Simulation summary

[ωB97X-D3(BJ)] gaseous TiHCl2, name: dichlorohydridotitanium: zero-point energy = 0.210 eV